First-principles data

tetragonal platinous sulfide / HSE06 (remark: without LO-TO splitting) / ω_max(Γ): 481 cm⁻¹
Cd2HgZn3Se6 (P3m1) / MACE-MPA-0+D3(BJ) (machine-learned potential) (remark: without LO-TO splitting) / ω_max(Γ): 224 cm⁻¹
HgZn5Te6 (P3m1) / Stillinger-Weber (force field) (remark: without LO-TO splitting) / ω_max(Γ): 276 cm⁻¹
Pb2Sn2SSe3 (Pmm2), +0.75% uniaxial strain along [010] / PBEsol (remark: without LO-TO splitting) / ω_max(Γ): 181 cm⁻¹
MnSn (P213), on the lattice of MnGe / PET-OMat-S (machine-learned potential) (remark: without LO-TO splitting) / ω_max(Γ): 352 cm⁻¹
beta-bismuth tetratitanate / HSE06 (remark: without LO-TO splitting) / ω_max(Γ): 917 cm⁻¹
Al2S2IBr (Cm) / PET-OMat-S+D3(BJ) (machine-learned potential) (remark: without LO-TO splitting) / ω_max(Γ): 481 cm⁻¹
Cs2NaCaF6 (Fm-3m), at 6 GPa / optB88-vdW (remark: without LO-TO splitting) / ω_max(Γ): 468 cm⁻¹
CdSiN2 (I-42d), -1.2% biaxial strain in the (001) plane / r²SCAN (remark: without LO-TO splitting) / ω_max(Γ): 928 cm⁻¹
3R-niobium(IV) selenide, -1.5% uniaxial strain along [11-20], other dimensions held / optB88-vdW (remark: without LO-TO splitting) / ω_max(Γ): 276 cm⁻¹
CoPt2 (Immm) / HSE06 (remark: without LO-TO splitting) / ω_max(Γ): 213 cm⁻¹
Sr2ScTaO6 (I4/m) / r²SCAN (remark: without LO-TO splitting) / ω_max(Γ): 841 cm⁻¹
Zr2PdIrCu2In2 (P-4m2) / PBEsol (remark: without LO-TO splitting) / ω_max(Γ): 206 cm⁻¹
hcp Ag (P63/mmc), +0.75% shear strain between [11-20] and [0001] / SCC-DFTB (tight binding) (remark: without LO-TO splitting) / ω_max(Γ): 108 cm⁻¹
Li2InBiCl6 (R-3) / SevenNet-l3i5 (machine-learned potential) (remark: without LO-TO splitting) / ω_max(Γ): 262 cm⁻¹
HfSn2O6 (P-31m) / LDA+U (remark: without LO-TO splitting) / ω_max(Γ): 724 cm⁻¹
CuPtF6 (R-3) / PET-OMat-S (machine-learned potential) (remark: without LO-TO splitting) / ω_max(Γ): 532 cm⁻¹
K2HgSe (Fm-3m) / r²SCAN (remark: without LO-TO splitting) / ω_max(Γ): 126 cm⁻¹
LiZrPtGa (F-43m) / PBEsol (remark: without LO-TO splitting) / ω_max(Γ): 389 cm⁻¹
BaPtZnGa2 (I-4m2) / PBEsol (remark: without LO-TO splitting) / ω_max(Γ): 195 cm⁻¹
LuBrI2 (P21/m), +1.5% biaxial strain in the (010) plane, other dimensions held / r²SCAN+D3(BJ) (remark: without LO-TO splitting) / ω_max(Γ): 164 cm⁻¹
Ag2HgGeTe4 (I-4), +1.5% biaxial strain in the (001) plane, other dimensions held / r²SCAN (remark: without LO-TO splitting) / ω_max(Γ): 200 cm⁻¹
CoI3 (R-3), at 3 GPa / rVV10 (remark: without LO-TO splitting) / ω_max(Γ): 232 cm⁻¹
LaYPt2 (Amm2) / optB88-vdW (remark: without LO-TO splitting) / ω_max(Γ): 150 cm⁻¹